First-principles data

hydrolysis of the Si–O bond in the SiO2 cluster model Si(OSiH3)(OH)2-OSiH3 by H2O in aqueous solution, associative reaction in pure water with 6 more waters included explicitly
functional: ωB97M-V/C-PCM//B3LYP-D4
remark: this method missed its lab check; the change with temperature is unreliable
common logarithm of the transition-state theory (TST) rate per bond per second in pure water at 80 °C: -1.0
common logarithm of the transition-state theory (TST) rate per bond per second in pure water at 160 °C: -0.5

ZnTe (space group F-43m) doped with Br to 1.1×10²¹ cm⁻³ (6.25% substitution of Te), without spin-orbit coupling, r2SCAN+rVV10 cell size and shape kept as before doping, periodically spaced neutral dopants
functional: HSE06 on r2SCAN geometries
remark: not checked against measurements; the sampled k-points may miss some valleys
EF relative to the CB edge (undoped host, equal number of excess electrons, jellium countercharge): 0.724 eV

gaseous EtSH, name: ethanethiol
functional: binary-encounter-Bethe (BEB) theory on G0W0 levels//ωB97X-D3(BJ)
remark: not checked against measurements
total electron impact ionisation cross-section at 10 eV: 0.127 Å²
total electron impact ionisation cross-section at 12 eV: 0.549 Å²
total electron impact ionisation cross-section at 15 eV: 1.67 Å²
total electron impact ionisation cross-section at 20 eV: 4.06 Å²
total electron impact ionisation cross-section at 30 eV: 7.44 Å²
total electron impact ionisation cross-section at 50 eV: 9.95 Å²

the reaction CH3CH(CH3)OH* → CH3C(CH3)OH* + H* on Mo(110) precovered with 8.0 Cl per nm², 1.12 nm² cell
functional: RPBE//rev-vdW-DF2
remark: the layer rearranges into a higher form than its reference, and a lower one may exist; the barrier may be too low, as DFT didn't follow the whole path
ETS relative to the gas-phase reactant: 2.27 eV

gas-phase reaction Ru(Me-amd)3 → Ru(Me-amd)2 + Me-amd, Me-amd: N,N'-dimethylacetamidinato
functional: a collision-limit estimate on ωB97M(2)//PBE0-D3(BJ)
remark: not checked against measurements
upper bound on log10(k∞/s⁻¹) at 200 °C: -11.3
upper bound on log10(k∞/s⁻¹) at 300 °C: -5.6
upper bound on log10(k∞/s⁻¹) at 400 °C: -1.5

bare Si0.5Ge0.5(100), with buckled dimers (p(2×2)), C atom (bonded to 3 C) of intact adsorbed Ru(EtCp)2, coverage 0.82 per nm²
functional: r2SCAN on r2SCAN+rVV10 geometries
remark: one random arrangement of the alloy; partly dissociated, with a bond stretched by over 18%; less sure, as electrons probably drifted into a level that the hole pulls down
C Bader charge (core-hole state, incl. hole charge): -1.17 e
change in adsorbate Bader electron population from the ground state to the core-hole state (overestimates electron transfer): 0.36

AlN, B–H complex (B_Al–H_i), charge 0, spin 1/2, about Cs symmetry, nucleus: Al with 4 N at 1.89 to 1.96 Å, 3.28 Å from the atom with the most spin
functional: HSE06
remark: this charge is never the stable one; the isotropic part lacks core polarization
²⁷Al principal hyperfine constant Aii (smallest in magnitude): 66.0 MHz
principal ²⁷Al hyperfine coupling of second-largest magnitude: 66.0 MHz
largest-magnitude principal value of the ²⁷Al hyperfine tensor: 75.9 MHz

unpassivated (110) face of rutile-structured SnO2, ordered monolayer of C6H6O (R-OH → RO* + H*, R = phenyl, H* on a surface anion), 4.66 molecules/nm², 2 per cell
functional: optB88-vdW on rev-vdW-DF2 geometries
remark: this kind of calculation missed its lab check; sensitive to the slab's thickness; such changes were mostly too negative; may be far off, as the layer closes the slab's gap
vacuum level shift ΔE_vac on coating, excluding band bending: -2.52 eV

reaction between adsorbed cyclo[C(CH(CH3)2)CHCHC(CH3)(O)CHCH] and adsorbed O that yields adsorbed cyclo[C(C(CH3)2)CHCHC(CH3)(O)CHCH] and OH on Ru(10-11)
functional: RPBE//rev-vdW-DF2
remark: a lower path, on which other bonds change too, may exist; only an estimate, as no saddle converged
activation energy Ea (reference: reactants adsorbed separately): 1.77 eV

ordered Hf0.5Zr0.5O2 (space group Pc, No. 7), C–C complex (CO–CO), polar orthorhombic phase, Hf and Zr in alternate (001) planes, charge +1, spin 1/2, on the O site with 2 Hf and 2 Zr at a mean 2.19 Å and the O site with 2 Hf and 2 Zr at a mean 2.19 Å, about C1 symmetry, nucleus: C with 1 C at 1.30 Å, 2 Zr at 2.27 to 2.32 Å and 2 Hf at 2.52 to 2.89 Å, part of the defect, 1.3 Å from the atom with the most spin
functional: HSE06
remark: this charge is never the stable one
A(¹³C) principal value (smallest in magnitude): -29.9 MHz
¹³C hyperfine tensor eigenvalue with the second-largest absolute value: 32.4 MHz
¹³C hyperfine principal value Azz (largest in magnitude): -32.8 MHz
core-polarization correction to the ¹³C Fermi-contact hyperfine coupling: -21.6 MHz

shorted metal-ferroelectric-metal structure of Pca2_1 HfO2(001) with W(110) as top and bottom electrodes, 8 cation planes thick, bcc W strained to fit the film, abrupt single-domain model, polarization counted from cubic fluorite, with 1/2 H added for each outermost cation at its top interface, polarized away from the top interface
functional: r2SCAN+rVV10
remark: not checked against measurements
ratio of the out-of-plane polarization in the middle of the film to that of the bulk: 104 %

interstitial H near the interface of Al2O3 on 4H-SiC(0001), 2.4 Å into the amorphous Al2O3 from interface 2, the C face, (000-1), of 4H-SiC against Al2O3, bonded to 1 O at charge +1, bonded to 2 Al at charge -1
functional: r2SCAN
remark: one site in one model; shallow levels aren't counted; its depth differs with its charge
q(EF = E_VBM), 4H-SiC: 1 e
stable charge state at the CBM of 4H-SiC: -1 e

4H-SiC (space group P63mc), P on Si's site next to a vacancy of Si, 4H polytype, charge -3, Cs symmetry
functional: HSE06 at r2SCAN's lattice
remark: the defect has a further local mode, which wasn't calculated
length of the shortest P–C bond at the defect center: 1.692 Å

PdSi (space group Pnma, No. 62), MnP structure with b < a < c, under uniaxial tensile stress in the [100] direction
functional: r2SCAN
remark: past the first instability in r2SCAN
transverse strain ε_[010] under an applied tensile strain of 15%: -11.4 %
transverse strain ε_[010] under an applied tensile strain of 17.5%: -13.2 %
transverse strain ε_[010] under an applied tensile strain of 20%: -14.9 %

tausonite (SrTiO3), substitutional Er impurity at the Ti site (ErTi)
functional: r2SCAN
nearest-neighbor Er-O distance (charge state +1): 2.10 Å
displacement of Er from the lattice site in charge state +1: 0.12 Å
nearest-neighbor Er-O distance (charge state -1): 2.11 Å
displacement of Er from the lattice site in charge state -1: 0.00 Å

an O vacancy with added 2 H near the interface of Al2O3 on GaN(0001), 0.8 Å into the amorphous Al2O3 from interface 1, the Ga face, (0001), of GaN against Al2O3
functional: HSE06
remark: one site in one model
net spin moment of the cell at charge +1: 1 Bohr magnetons
largest local magnetic moment by Hirshfeld analysis, on H, charge state +1: 0.23 Bohr magnetons

amorphous phase of In-Ga-Zn-O with 3:1:1 cation stoichiometry, In atom (neighbours O at 2.11, 2.16, 2.17, 2.17, 2.22 and 2.35 Å; nearest metal Zn at 2.95 Å; 3.39 Å from the defect) at an O vacancy with one H 2.4 Å away (charge 0; as H on metal; the missing O was bonded to 3 In and 1 Ga; the metals nearest to the vacant site are Ga at 1.6 Å, In at 2.3 Å, In at 2.5 Å, In at 3.6 Å and Ga at 3.8 Å)
functional: r2SCAN
remark: a learned potential made the glass; it may ionize in a larger cell; this form is never the stable one in HSE06
s-orbital spin population in the atom's PAW sphere: 0.004 electrons
p-orbital spin population in the atom's PAW sphere: 0.004 electrons
nd↑ − nd↓ in the atom's PAW sphere: 0.002 electrons

Mg at the Σ3 (112)[1-10] CTB in BCC W, solute coverage of 1.36 nm⁻²
functional: RPBE
remark: the same calculation in r2SCAN missed its lab check
segregation energy at the most favorable segregation site, referenced to the lowest-energy bulk W site (negative means segregation is favorable): -0.07 eV

the gas-phase abstraction In(CH3)3 + F → In(CH2)(CH3)2 + HF
functional: PW6B95-D3(BJ)//ωB97X-D3(BJ)
remark: the same calculation in ωB97M-V missed its lab check on activation energies; the saddle lies below the separated products
enthalpy of the doublet transition state relative to the separated reactants at 298 K: -161.9 kJ mol⁻¹

amorphous Ga-Zn-O with Ga:Zn = 1:5, O atom (neighbours Zn at 1.87 Å (which has 4 O), Zn at 2.00 Å (4 O), Zn at 2.04 Å (4 O), Zn at 2.05 Å (4 O)), defect-free, melt-quenched sample 7, broadened by 1 eV, energy scale aligned to the experimental peak of ZnO
functional: LAK with a full core hole on r2SCAN geometries
remark: not checked against measurements; a learned potential made the glass
absolute height of the 1st of 4 peaks in the oxygen K-edge absorption spectrum: 0.88 Mb
O K-edge absorption cross section at the 2nd of 4 peaks: 0.78 Mb
O K-edge absorption cross section at the 3rd of 4 peaks: 0.59 Mb
σ_abs at the 4th of 4 O K-edge maxima: 0.63 Mb

monoclinic HfO2 (space group P21/c), Ca on Hf's site next to interstitial Cu, charge +2, spin 1/2, about C1 symmetry, nucleus: Hf with 7 O at 2.05 to 2.21 Å, 3.54 Å from the atom with the most spin, mean of 2 alike
functional: HSE06
remark: the isotropic part lacks core polarization
isotropic hyperfine coupling constant of ¹⁷⁷Hf: -9.73 MHz
¹⁷⁷Hf dipolar HFC A_dip (A∥ = A_iso + 2A_dip): 0.47 MHz

β-Si3N4(0001) functionalized with NH2 at 6.0/nm² and NH at 6.0/nm², band of the symmetric N-H stretch of hydrogen-bonded NH2 bonded to Si (one mode per cell) at the reacting site after the step N-H* + Ru(EtCp)(dmpd) → N-Ru(EtCp)* + Hdmpd (dmpd = 2,4-dimethylpentadienyl), A_cell = 1.5 nm²
functional: r2SCAN+rVV10
remark: not checked against measurements; the product may have lower forms
IR band intensity per simulation cell (electric field along the surface normal): 25 km/mol

sapphire (Al2O3), Si–Zr complex (SiAl–ZrAl), charge state -1, total spin 1/2, approximate point group C1
functional: DD-PBE0 on HSE06 geometries
remark: this charge is never the stable one
spin population summed over all Al atoms: 0.06 electrons
spin population summed over all O atoms: 0.29 electrons
spin population summed over all Si atoms: 0.01 electrons
spin population summed over all Zr atoms: 0.64 electrons

Sb substituting for Ir in amorphous Ir45Ta55, averaged over the different sites
functional: PBEsol on r2SCAN geometries
remark: not checked against measurements; a learned potential made the glass; only 2 sites gave a value; sites were chosen for an easy hop of the host's atom
solute–vacancy binding energy for an adjacent Ir vacancy (positive = attraction): 0.27 eV
migration barrier into a neighboring Ir vacancy: 0.39 eV

clean (110)-oriented GaAs surface, surface Ga atom (bonded to 3 As, and to O of the adsorbate; 0.4 Å below the adsorbate-free surface's top heavy atom) beside intact adsorbed hexafluoroacetylacetone (enol), θ = 0.74 nm⁻²
functional: r2SCAN ΔSCF on r2SCAN+rVV10 geometries
remark: its lab check passed, but had no case like this; its calibration, in a metal, may not carry over
BE(Ga 2p3/2) relative to E_vac of the surface prior to adsorption (single-line experimental calibration): 1121.84 eV

reaction Co(acac)2* → Co(acac)* + acac* on Si-terminated CoSi2(111) precovered with 8.1 H per nm², 1.49 nm² cell, acac: acetylacetonate
functional: harmonic transition-state theory on RPBE//rev-vdW-DF2
remark: the layer has a lower arrangement that the search missed; DFT didn't follow the whole path; may be too fast, as any rise to the separated fragments isn't counted
log₁₀ of the reaction probability per gas-surface collision at 300 °C, without blocking by the layer: -17.2

heterobilayer of antiparallel GaSe-type InS stacked on SnSe2 in the AbC BaaB configuration, stacking notation starts at the bottom, capitals mark anions, common in-plane lattice imposed on the layers
functional: rev-vdW-DF2
remark: not checked against measurements
valence band edge referenced to the upper vacuum level: -6.250 eV
conduction band edge Ec relative to the vacuum level on the upper side: -5.565 eV

AlN:Se (P6₃mc) with [Se] = 6.7×10²⁰ cm⁻³ (1.39% of N sites), neutral-dopant supercell, cell held at the pristine r2SCAN lattice, mirror-only site symmetry, spin-orbit coupling omitted
functional: r2SCAN
remark: not checked against measurements
doping-induced shift of the lowest sublevel of the split conduction band edge (majority spin): -1.068 eV
spectral weight of the lowest majority-spin level of the split conduction band minimum: 12 %
shift of the second-lowest majority-spin component of the split CBM relative to the undoped CBM: 0.095 eV
share of spectral weight in the second-lowest sublevel of the split CBM, majority spin: 83 %

fragmentation of adsorbed SiH3N(CH3)2 into adsorbed SiH2N(CH3)2 and one hydrogen adatom on the Si-terminated (112) face of tetragonal WSi2 with silicon predeposited at an areal density of 14.5 atoms/nm², lateral cell area: 1.24 nm²
functional: r2SCAN+rVV10//rev-vdW-DF2
remark: the same calculation in rev-vdW-DF2 missed its lab check on clean surfaces' barriers; the search may have missed a lower arrangement of the layer; it binds differently on the clean surface
change in transition-state energy from the clean surface, with both energies relative to the gas: 0.57 eV

amorphous In-Ga-O with In:Ga = 1:2, O atom (bonded to 1 In and 2 Ga; 2.91 Å from the defect) at interstitial H (charge -1; as a hydroxyl; nearest metals Ga at 2.5 Å, Ga at 2.6 Å, In at 2.8 Å, In at 3.0 Å and In at 3.1 Å)
functional: HSE06 on r2SCAN geometries
remark: such values missed their lab check; a learned potential made the glass; metals trap two of the electrons, and in HSE06 such forms are almost never as stable as charge +1; includes a lasting rearrangement of the glass
nuclear quadrupole coupling constant C_Q of ¹⁷O: 5.72 MHz

CdCl2 layer stacked antiparallel on ZrSe2 in the stacking midway between AbC AcB and AbC BaC, stacking notation starts at the bottom, capitals mark anions, common in-plane lattice imposed on the layers
functional: r2SCAN+rVV10
remark: not checked against measurements
E − E(AbC AcB): 17.49 meV per unit cell
vertical separation between the closest atomic planes of neighboring layers: 3.215 Å
change in electrostatic potential from the bottom vacuum to the top vacuum: 56.4 mV

AlAs (space group F-43m, No. 216), As-core undissociated 60° dislocation with Mn on the Al site,, Burgers vector 1/2⟨110⟩, line along ⟨110⟩, glide plane (111), core structure: glide set, with a 5/7 ring and a single period, one defect per 16.1 Å of line
functional: HSE06 on r2SCAN geometries
remark: the same calculation in r2SCAN missed its lab check in Si
defect–dislocation binding energy for q = 0, positive for attraction: 0.95 eV